B4CO4 in I-4, (110) surface, 16.1 Å film by r²SCAN => computed minimum direct band gap 5.406 eV
TiCoAl in Cmcm, No. 63 by SevenNet-0 (machine-learned potential) => mean atomic volume 13.6 Å³/atom
RuCo4Cu9 in P-6m2 by r²SCAN (remark: doubtful) => incompressibility 178 GPa
epsilon-Cu3Sn(001) slab in Pmmn, No. 59, 9.6 Å thick film by PET-OMAD-S (machine-learned potential) => E_surf 0.86 J/m²
Ga8P3As5 in P2, No. 3, neutral phosphorus-on-arsenic antisite defect (site 2 of 3), supercell of 32 atoms by r²SCAN => computed widest band gap in the vicinity of the Fermi level 1.476 eV, computed energy gap between occupied and unoccupied states 1.476 eV
Rb2FeSe2O6 in R-3m by M08-HX (remark: doubtful) => computed widest band gap in the vicinity of the Fermi level 7.364 eV
Hf5Se4 in I4/m, No. 87, bromine at the selenium position, 1 out of 12 by PET-OMat-S (machine-learned potential) => substitution energy E_sub 1.45 eV
Nb4CoAs in P4/mcc by GGA-PBEsol (remark: without LO-TO splitting) => maximum zone-center phonon frequency (no LO-TO splitting) 316 cm-1
tetragonal scheelite BiVO4 by optB88-vdW => computed energy gap 2.17 eV
Mg2YAg in Cmcm, No. 63, neutral interstitial boron, 32-atom cell, chemical potentials of the pure elements by OFR2 (remark: doubtful: it includes the strain energy of another functional's geometry) => ΔE_f 0.81 eV
Ag3Cu7(110) slab in Pmmm, No. 47, 4.0 Å thick film by GGA-PBEsol => computed energy gap 0.00 eV
L12 FePd3, nickel at the iron position, 25% Ni doping by WC => D(E) averaged from about 0.4 eV below to about 0.4 eV above E_F 1.097 states/eV per atom, spin polarization near E_F -37.20 %, total spin magnetic moment of the cell 13.81 Bohr magnetons, maximum atom-resolved spin moment 3.291 Bohr magnetons
Ta2Mo in C2/m, (100) surface, 12.0 Å film by r²SCAN => E_surf 3.20 J/m²
GdCoSi3 in I4mm, Ni substituting for Si (5-fold site), 1 in 15 by GGA-PBEsol => a-axis length 4.005 Å, c lattice constant 9.463 Å, average distance from the dopant site to its nearest neighbor 2.328 Å, ΔV/V (per-atom volumes) -1.201 %
CoNi2, thin film exposing the (0001) face, slab thickness ca. 12 Å, Miller indices {111} in the underlying cubic lattice, Pt substitution at the outermost Ni positions by r²SCAN => D(E) averaged from about 0.2 eV below to about 0.2 eV above E_F 0.977 states/eV per atom, spin polarization near E_F -70.50 %, maximum atom-resolved spin moment 1.966 Bohr magnetons
MgY3Ir2(110) slab in P4/mmm, No. 123, 9.8 Å thick film by HSE03 (remark: doubtful: it includes the strain energy of another functional's geometry) => E_surf 1.12 J/m²
rutile TiO2 in P42/mnm, No. 136, germanium at the oxygen position, 1 out of 32 by GGA-PBEsol => computed energy gap between occupied and unoccupied states 0.000 eV
Mo2C in P-31m, No. 162, phosphorus at the carbon position (site 2 of 2), 1 out of 9 by r²SCAN => a-axis length 5.281 Å, c lattice constant 4.779 Å, mean dopant–neighbour distance over the 6 closest atoms 2.294 Å, ΔV/V (per-atom volumes) 3.110 %
La8AgSn2 in C2/m, No. 12 by GGA-PBEsol => ΔH_f -0.36 eV/atom
HfZrNb2Si2(100) slab in I4mm, No. 107, 3.8 Å thick film by r²SCAN => E_surf 2.44 J/m²
MgZrO3 in R-3, No. 148 by HSE => computed minimum direct band gap 6.340 eV
YTi2Fe9 in R-3m, No. 166, neutral vacancy on the iron sublattice (10-fold site), supercell of 36 atoms by r²SCAN (remark: doubtful) => D(E) averaged from about 0.4 eV below to about 0.4 eV above E_F 0.585 states/eV per atom, spin polarization near E_F -36.85 %, total spin magnetic moment of the cell 51.17 Bohr magnetons, maximum atom-resolved spin moment 2.743 Bohr magnetons
Co3Pt4Cu in P4/mmm, No. 123 by r2SCAN+rVV10 => net magnetization 0.95 μB per atom
CsHgBrI2(001) slab in P21/m, No. 11, 8.2 Å thick film by GGA-PBEsol => computed minimum direct band gap 2.391 eV
beta-WSi2, cobalt at the silicon position, 1 out of 18 by r²SCAN => substitution energy E_sub 0.39 eV
NbW5Mo4(110) slab in P4/mmm, No. 123, 4.5 Å thick film by HSE (remark: doubtful: it includes the strain energy of another functional's geometry) => E_surf 3.29 J/m²
Sc3Te4 in Cmmm, No. 65, neutral vacancy on the tellurium sublattice (4-fold site), 28-site supercell, μ_Sc at the Sc-rich limit by DFT-LDA (remark: doubtful: it includes the strain energy of another functional's geometry) => ΔE_f 1.56 eV
CaMgYZn in F-43m by r2SCAN+SOC => D(E) averaged from about 0.4 eV below to about 0.4 eV above E_F 0.660 states/eV per atom
V12AuSi3 in Pmmm, Fe substituting for V (site 4 of 5), 1 in 24 by HSE => D(E) averaged from about 0.4 eV below to about 0.4 eV above E_F 0.737 states/eV per atom
BaCoSi2, thin film exposing the (100) face, around 10 Å in thickness, indices relative to the ordered structure's axes, outermost Ba exchanged for Sr by HISS (remark: doubtful) => work function Φ 3.38 eV
CaZn3PS2Cl in Immm by r²SCAN (remark: doubtful: the cell and its end members may not have kept one structure) => mixing energy relative to Ca4PS2Cl and Zn4PS2Cl in the I4/mmm structure 64.58 meV per atom
Y3ScIn4, thin film exposing the (110) face, approx. thickness 10 Å, Ga instead of the outermost In by GGA-PBEsol => mean nearest-neighbour (NN) spacing 3.061 Å, thickness between the outermost atoms 7.786 Å, substituent–host NN distance in the slab 2.928 Å